DFT results

Q: What does DFT-PBEsol give for AlAs₃Ga₃P (Pm)?
A: The mean P-site bond distance (CN = 4) is 2.390 Å.

Q: What does DFT-PBEsol give for Al₃Ga₂InP₆ (Pm)?
A: The mean P-site bond distance (CN = 4) is 2.394 Å.